Calculated properties

According to r²SCAN+U, Mn16O31S (Fmm2) (remark: the magnetic order is undecided) has a net magnetic moment μ of 0.12 μB per atom. At the PBEsol level, La4Ga2O9 (P21/c) shows a net magnetic moment μ of 0.00 μB per atom. According to HSE06, half-Heusler LiMgSb has a net magnetic moment μ of 0.00 μB per atom. At the r2SCAN level, RbTi3NbO9 (Pmn21) shows a net magnetic moment μ of 0.00 μB per atom. According to r2SCAN, K2ZrGe2O7 (C2/c) has a net magnetic moment μ of 0.00 μB per atom. According to r2SCAN, Fe3Pt (Fm-3m) has a net magnetic moment μ of 2.35 μB per atom. Experimentally, Fe3Pt (Cu3Au (L1_2) type, ordered, Pm-3m) has a saturation moment per atom of 2.2 μB (extrapolated to 0 K, magnetization). At the r2SCAN level, Sr6CaZr(BO3)6 (R-3) shows a net magnetic moment μ of 0.00 μB per atom. At the revTPSS level, MnNi5 (Cmmm) shows a net magnetic moment μ of 1.06 μB per atom. At the HSEsol level, MgCd16Zn7Se16S8 (Pm) shows a net magnetic moment μ of 0.00 μB per atom. At the r2SCAN level, LuPaTc2 (Fm-3m) shows a net magnetic moment μ of 0.00 μB per atom. At the r2SCAN level, Hf4ZrMnSb2 (I4/mcm) shows a net magnetic moment μ of 0.22 μB per atom. According to r2SCAN, YRuSi (Pnma) has a net magnetic moment μ of 0.00 μB per atom. At the HSE06 level, zinc-blende ZnO shows a net magnetic moment μ of 0.00 μB per atom. When ZnO (P63mc) is measured, the saturation moment per atom is 0.0045 μB (298 K, defect-induced, 480 nm sputtered oxygen-tuned film; thicker films diamagnetic, SQUID magnetometry). At the r2SCAN level, NiAs-type titanium monosulfide shows a net magnetic moment μ of 0.00 μB per atom. At the r²SCAN+rVV10 level, V2Mo2O11 (R-3m) shows a net magnetic moment μ of 0.00 μB per atom. According to r²SCAN+rVV10, Th2Co2Tl (Cmmm) has a net magnetic moment μ of 0.00 μB per atom. At the r2SCAN level, TiMoGe (Pnma) shows a net magnetic moment μ of 0.00 μB per atom. At the HSE06 level, InV3O9 (C2/c) shows a net magnetic moment μ of 0.00 μB per atom. According to r2SCAN, Be32OSe31 (P-43m) has a net magnetic moment μ of 0.00 μB per atom. According to r2SCAN, Rb8Li8Mg7CrO16 (P1) (remark: the magnetic order is undecided) has a net magnetic moment μ of 0.10 μB per atom. At the r²SCAN+U level, FeIn(BO3)2 (R-3) shows a net magnetic moment μ of 0.00 μB per atom. According to HSE06, Na2Mn3O7 (P-1) (remark: the magnetic order is undecided) has a net magnetic moment μ of 0.00 μB per atom. At the PBEsol level, Zr2Si (I4/mcm) shows a net magnetic moment μ of 0.00 μB per atom. At the r2SCAN level, ZrFe2Si2 (I4/mmm) shows a net magnetic moment μ of 0.00 μB per atom. According to r2SCAN, Bi15GaV16O64 (I-4m2) has a net magnetic moment μ of 0.00 μB per atom. According to r²SCAN+U, Ca2TaMoO6 (P21/c) has a net magnetic moment μ of 0.00 μB per atom. According to r2SCAN, HfCo2Al5 (I4/mmm) (remark: the magnetic order is undecided) has a net magnetic moment μ of 0.05 μB per atom. At the r2SCAN level, wurtz-stannite copper zinc silicon sulfide shows a net magnetic moment μ of 0.00 μB per atom. According to r²SCAN+rVV10, Tl2HgSnSe4 (I-42m) has a net magnetic moment μ of 0.00 μB per atom. According to r2SCAN, GdCoSi2 (Amm2) (remark: the magnetic order is undecided) has a net magnetic moment μ of 0.00 μB per atom. According to PBEsol, Fe4Co5 (I4/mmm) has a net magnetic moment μ of 2.11 μB per atom. At the r2SCAN level, Ni3Pt2 (P-1) shows a net magnetic moment μ of 0.65 μB per atom.